Computed values

Within PBEsol on rescaled r²SCAN geometries, cleavage on the (110) plane of BaSnO3 [Pm-3m] (cubic perovskite structure, a cut that shares one atomic plane's atoms between the two sides, with O outermost on both sides) (remark: not checked against measurements; this cut was chosen for its relaxed work, and a flat one may break fewer bonds) is found to have a rigid work of separation (both faces together, unrelaxed) of 3.68 J/m² and a peak traction (in rigid separation, estimated at r2SCAN's peak opening) of 24.1 GPa.
Cleavage fracture on (110) planes in tantalum(III) nitride [Fm-3m] (cut between atomic planes 1.55 Å apart, with Ta and N outermost on both sides) was studied in DFT (r2SCAN) (remark: not checked against measurements; in r2SCAN the structure is unstable, or nearly so, even before it's strained; r2SCAN probably overstates the clean faces' magnetism; the slab has begun to turn into another phase), where its rigid work of separation (both faces together, unrelaxed) equals 4.92 J/m² and its rigid work of separation per broken bond equals 1.05 eV.